LuTiNO<sub>2</sub> in I2<sub>1</sub>2<sub>1</sub>2<sub>1</sub>; DFT-r2SCAN; directionally averaged hole effective mass (harmonic mean) 0.867 mₑ
CaLaAu<sub>2</sub>As<sub>2</sub> in P-3m1; DFT-PBEsol; N(E) within ~0.2 eV of E<sub>F</sub> 0.415 states/eV per atom; modulus of rigidity (Hill average) 31.61 GPa; VRH Young's modulus 83.24 GPa; stiffness matrix element C11 150.7 GPa; stiffness matrix element C12 73.88 GPa; stiffness matrix element C13 52.16 GPa
Co2HfSi2 in I4/mmm, -2% biaxial strain in the (110) plane; DFT-r2SCAN; lattice constant a 3.686 angstrom; length of lattice vector c 9.363 angstrom; crystal density 9.210 g cm⁻³; mean NN distance 2.320 angstrom; min. Hf–1NN distance 2.805 angstrom; largest Hf–ligand distance in the first coordination shell 2.979 angstrom
ZrIr5P in P4/mmm; PET-MAD-S 1.6 (machine-learned potential); bulk elastic modulus 249 GPa
BaCdIn<sub>3</sub> in I-4m2, +1% [100] uniaxial strain; DFT-PBEsol (remark: without LO-TO splitting); top zone-centre optical mode 161 cm^-1
Sc<sub>2</sub>TeS in P6<sub>3</sub>/mmc; DFT-HSE06; calculated band gap 0.00 eV
Pd2Zn3 in R-3m; vdW-DF-C09; N(E) within ~0.2 eV of E<sub>F</sub> 0.193 states/eV per atom
CsScTe<sub>2</sub> in R-3m; DFT-r2SCAN; directionally averaged hole effective mass (harmonic mean) 0.326 mₑ
Ir<sub>5</sub>Ni in P4/mmm, biaxially strained by +2% in the (110) plane; SevenNet-0 (machine-learned potential) (remark: without LO-TO splitting); top zone-centre optical mode 160 cm^-1
Zr2InAl in P4/mmm, +0.5% biaxial strain in the (100) plane; DFT-HSE06 (remark: without LO-TO splitting); top zone-centre optical mode 300 cm^-1
LaInC in P4/nmm; r2SCAN+rVV10 (remark: doubtful); N(E) within ~0.2 eV of E<sub>F</sub> 0.501 states/eV per atom
LaRhGa5 in P4/mmm; PET-OMAD-S (machine-learned potential); average volume per atom 18.7 Å3/atom
Al<sub>3</sub>BN<sub>4</sub> in P-43m, pressure: 4.5 GPa; DFT-r2SCAN; calculated smallest direct gap 3.986 eV
LaNiCuSi in P-6m2; DFT-HSE06 (remark: doubtful: it includes the strain energy of another functional's geometry); ΔE<sub>f</sub> -0.54 eV atom⁻¹
AlB<sub>2</sub>PAs<sub>2</sub> in Imm2, pressure: 10 GPa; DFT-HSE06; calculated band gap 1.13 eV
Cd<sub>2</sub>HgS<sub>2</sub>Te in Imm2, biaxially strained by +1.5% in the (010) plane; Stillinger-Weber (force field); lowest Γ-point phonon frequency excluding acoustic modes (imaginary reported as negative) 67.72 cm^-1